Simulation summary

an O vacancy with added H near the interface of amorphous Al2O3 on amorphous InGaZnO4 (0.2 Å into the amorphous InGaZnO4 from interface 1) was studied in r²SCAN (remark: one site in one model; a metastable level in HSE06; the glass itself may hold the carrier; the passivant doesn't stay bonded at the defect; its depth differs with its charge; the same calculation in HSE06 missed its lab check), where its E_t − E_v (+2/+1), a-InGaZnO4 equals 0.39 eV. near-interface oxygen vacancy in a-SiO2/a-InGaZnO4, structural model 2 (a-InGaZnO4 side, 3.4 Å from interface 2, local coordination 1 Ga + 1 In + 1 Zn) was studied in TASK (remark: one site in one model; a metastable level in HSE06; the glass itself may hold the carrier; includes a wider rearrangement of the stack; a lower structure may be missing; the same calculation in HSE06 missed its lab check), where its E_t − E_v (+2/+1), a-InGaZnO4 equals 1.49 eV. Ga-site Sn with added H close to the a-HfO2/a-InGaZnO4 interface (6.2 Å deep in a-InGaZnO4, measured from interface 1) was studied in TASK (remark: one site in one model; the glass itself may hold the carrier; the same calculation in HSE06 missed its lab check), where its E_t − E_v (+2/0), a-InGaZnO4 equals 2.29 eV.